Q: What does MACE-MPA-0 (machine-learned potential) give for SiGeO4 (P1)?
A: The E_mix (ref. SiO2 and GeO2, both C2/c) is 10.83 meV per atom.